Calculated properties

Crystal  Symmetry  Case  Functional  Remark  Result
Cu14ZnIn  P4/mmm, No. 123  neutral copper vacancy (VCu) (site 5 of 5), periodic cell with 32 atoms  HSE06 hybrid DFT  -  density of states within about 0.4 eV of the Fermi level 0.231 states/eV per atom
IrCoCu2Al6  P3m1, No. 156  neutral cobalt vacancy (VCo), 40-atom cell, μ_i = μ_i(pure element)  r2SCAN meta-GGA  -  formation energy 1.65 eV
GdSi  Pnma  (010) surface, 5.8 Å film  PBEsol+U  -  net magnetic moment 3.71 μB per atom
In2Sb4S8ClF  Cm  -  r²SCAN+D3(BJ)  -  formation energy -0.74 eV per atom
V8Ga4BC3  R3m, No. 160  -  WC  -  density of states within about 0.4 eV of the Fermi level 0.523 states/eV per atom
Zr2Co2Sn(101)  P4/mbm, No. 127  11.9-Å-thick slab  r2SCAN meta-GGA  -  mean distance to the nearest neighbour 2.558 Å; distance between the film's outermost nuclei 11.01 Å; shortest distance between two atoms 2.368 Å
Hf3C2N  P-3m1  -  DFT (PBEsol)  -  volume 12.0 Å³ per atom
Ru2RhCoAl4  R3m  -  HSE06 hybrid DFT  doubtful: it includes the strain energy of another functional's geometry  formation energy -0.92 eV per atom
Si2S3O  C2, No. 5  -  MACE-MPA-0 (machine-learned potential)  -  formation energy -1.13 eV per atom
BaSr3Pd  Pm-3m, No. 221  -  HSE06 hybrid DFT  -  formation energy -0.32 eV per atom
Th2NSbO  I-4m2  -  HSE06 hybrid DFT  doubtful: it includes the strain energy of another functional's geometry  formation energy -2.39 eV per atom
Sc3Ir2NiSn3  P31m, No. 157  neutral antisite scandium on the iridium sublattice (ScIr), 27-atom cell, μ_i = μ_i(pure element)  DFT (PBEsol)  doubtful  formation energy 2.04 eV
Ca6Pd2Ge  P-62m, No. 189  -  DFT (PBEsol)  without LO-TO splitting  highest zone-center phonon frequency 233 cm⁻¹
Nb5Mn4Ru(110)  P4/mmm, No. 123  8.6-Å-thick slab  HISS  doubtful: the cells may be in different spin or electronic states, so their differences needn't come from the stated change  density of states within about 0.2 eV of the Fermi level 0.405 states/eV per atom
ZrCuGa  P-6m2, No. 187  -  SCAN+rVV10  doubtful: it includes the strain energy of another functional's geometry  formation energy -0.59 eV per atom
Ti2Rh3  -  (001)-cut slab, ca. 8 Å thick, outermost rhodium exchanged for nickel  DFT-LDA  -  density of states within about 0.2 eV of the Fermi level 1.432 states/eV per atom
BaMn2Bi2  P21/m, No. 11  -  r2SCAN meta-GGA  not the ground state  bulk modulus 38 GPa
MgPb3S2Se2  Pmm2  -  r2SCAN meta-GGA  -  lattice constant a 4.143 Å; lattice constant b 5.961 Å; lattice constant c 8.447 Å
HfZrS4  C2/c  sheet, 1 layer  rVV10  -  computed smallest direct gap 1.254 eV
Cu2SiGeO6  Pmm2  -  DFT-LDA  -  density of states within about 0.4 eV of the Fermi level 0.405 states/eV per atom
AgS2(001)  Pa-3, No. 205  9.2-Å-thick slab  DFT-LDA  -  work function 5.34 eV
Sc6SiSe3S2  C2/m, No. 12  -  HSE06 hybrid DFT  -  density of states within about 0.4 eV of the Fermi level 0.353 states/eV per atom
Zr4SeS7  R3m  -  r2SCAN meta-GGA  -  mean electron effective mass 0.33 electron masses
Fe3Ni4Ga  I4/mmm  (100) surface, 7.1 Å film  r2SCAN meta-GGA  -  net magnetic moment 1.40 μB per atom
Fe3Al2(100)  Fdd2, No. 43  8.6-Å-thick slab  HSE06 hybrid DFT  doubtful: the cells may differ in a second way, such as a distortion that only some of them made, so their differences needn't come from the stated change  net magnetic moment 1.59 μB per atom
YZr11Ti12Ir12  Cm, No. 8  -  vdW-DF2  -  density of states within about 0.4 eV of the Fermi level 0.838 states/eV per atom
Hf2SnSe5Te  Cm, No. 8  -  MACE-MPA-0 (machine-learned potential)  doubtful: it includes the strain energy of another functional's geometry  formation energy -0.94 eV per atom
LaPd2Ga  P63/mmc  (10-10) surface, 7.6 Å film  vdW-DF3-opt1  doubtful  density of states within about 0.2 eV of the Fermi level 0.640 states/eV per atom
YScCSe  R3m  (11-20) surface, 5.4 Å film  DFT-LDA  doubtful: it includes the strain energy of another functional's geometry  surface energy 1.68 J/m²
La2PdGa10(101)  I4/mmm, No. 139  8.6-Å-thick slab  r2SCAN meta-GGA  -  mean distance to the nearest neighbour 2.661 Å; distance between the film's outermost nuclei 8.075 Å; shortest distance between two atoms 2.466 Å
Hf2TaS4Se2  P3m1  Y substituting for Ta, 1 in 4  DFT (PBEsol)  doubtful: it includes the strain energy of another functional's geometry  substitution energy -2.21 eV
Ti2Se3(11-20)  R-3c, No. 167  12.5-Å-thick slab  r2SCAN meta-GGA  -  work function 4.83 eV